{"compound": "ScBiIn2O6", "space_group": "P-6m2", "method": "DFT-PBEsol", "hole effective mass m_h* harmonically averaged over directions [m_e]": 1.874}
{"compound": "C2H4N2O2", "space_group": "P21/c", "system": "at 3 GPa", "method": "rVV10", "hole effective mass m_h* harmonically averaged over directions [m_e]": 2.687}
{"compound": "LaTaO4", "space_group": "I41/a", "system": "at 20 GPa", "method": "DFT (r2SCAN)", "hole effective mass m_h* harmonically averaged over directions [m_e]": 2.067}
{"compound": "CdPb4S4Te", "space_group": "#87", "system": "+1% uniaxial strain along [100]", "method": "DFT (r2SCAN)", "remark": "doubtful", "hole effective mass m_h* harmonically averaged over directions [m_e]": 0.390}
{"compound": "SrPbPBr", "space_group": "#160", "system": "+0.5% uniaxial strain along [1-100]", "method": "mBEEF", "hole effective mass m_h* harmonically averaged over directions [m_e]": 0.964}
{"compound": "ScB4N5", "space_group": "#82", "method": "mBJ", "hole effective mass m_h* harmonically averaged over directions [m_e]": 1.797}
{"compound": "C4H3BrN2", "space_group": "#14", "system": "at 1 GPa", "method": "MS-B86bl", "hole effective mass m_h* harmonically averaged over directions [m_e]": 1.760}
{"compound": "Al4CaBaSe4Te4", "space_group": "#21", "method": "EV93", "hole effective mass m_h* harmonically averaged over directions [m_e]": 0.689}
{"compound": "TiSOCl6", "space_group": "#2", "system": "-3% biaxial strain in the (001) plane", "method": "r2SCAN+D3(BJ)", "remark": "doubtful", "hole effective mass m_h* harmonically averaged over directions [m_e]": 2.400}
{"compound": "ZnCaO2", "space_group": "#59", "method": "DFT-PBEsol", "remark": "doubtful", "hole effective mass m_h* harmonically averaged over directions [m_e]": 0.857}
{"compound": "ZnSnPb5Te7", "space_group": "#160", "method": "DFT (r2SCAN)", "hole effective mass m_h* harmonically averaged over directions [m_e]": 0.983}
{"compound": "ZrSnO3", "space_group": "#38", "system": "+1% biaxial strain in the (010) plane", "method": "GLLB-SC", "hole effective mass m_h* harmonically averaged over directions [m_e]": 0.728}
{"compound": "ZnInGaO4 (IGZO)", "space_group": "#74", "method": "DFT (r2SCAN)", "remark": "doubtful", "hole effective mass m_h* harmonically averaged over directions [m_e]": 1.439}
{"compound": "IrCoTa2Si2", "space_group": "#115", "method": "HLE17", "hole effective mass m_h* harmonically averaged over directions [m_e]": 0.475}
{"compound": "Ba2SiO4 (dibarium silicate)", "space_group": "#11", "system": "-1.2% biaxial strain in the (100) plane", "method": "PBEsol+D3(BJ)", "remark": "doubtful", "hole effective mass m_h* harmonically averaged over directions [m_e]": 4.934}
{"compound": "Ba5Sb2OTe", "space_group": "#123", "method": "DFT (r2SCAN)", "hole effective mass m_h* harmonically averaged over directions [m_e]": 0.282}
{"compound": "ordered Ba0.5Sr0.5Cl2", "space_group": "#123", "system": "+2.4% biaxial strain in the (110) plane, other dimensions held", "method": "DFT (LDA)", "hole effective mass m_h* harmonically averaged over directions [m_e]": 0.972, "strain energy [meV/atom]": 10.48, "average in-plane stress (σ_xx + σ_yy)/2 (tensile > 0) [GPa]": 2.378}
{"compound": "36H-SiC", "space_group": "P3m1", "system": "+2.25% shear strain between [0001] and [11-20]", "method": "GFN1-xTB (tight binding)", "remark": "doubtful: the result may have an error that comes from the set-up or the analysis", "hole effective mass m_h* harmonically averaged over directions [m_e]": 1.728, "lab value": "unstrained SiC (4H, P63mc): hole mass 1 m_e (300 K)"}
{"compound": "3R delafossite CuYO2", "system": "+1% biaxial strain in the (0001) plane", "method": "DFT-PBEsol", "remark": "doubtful", "hole effective mass m_h* harmonically averaged over directions [m_e]": 1.623}
{"compound": "YLi3As2", "space_group": "#164", "system": "on the lattice of Li3AcAs2", "method": "r2SCAN+SOC", "hole effective mass m_h* harmonically averaged over directions [m_e]": 0.301}
{"compound": "FeAsP", "space_group": "#10", "method": "DFT (r2SCAN)", "hole effective mass m_h* harmonically averaged over directions [m_e]": 0.570}
{"compound": "SnGe4SiN8", "space_group": "Pm", "system": "+5.4% shear strain between [100] and [010]", "method": "DFT (r2SCAN)", "remark": "doubtful", "hole effective mass m_h* harmonically averaged over directions [m_e]": 1.773}
{"compound": "C3H20N4O10", "space_group": "#42", "system": "at 3 GPa", "method": "PBEsol+D3", "remark": "doubtful", "hole effective mass m_h* harmonically averaged over directions [m_e]": 5.284}
{"compound": "AlAgMgSe3", "space_group": "#8", "method": "DFT (LDA)", "hole effective mass m_h* harmonically averaged over directions [m_e]": 0.911}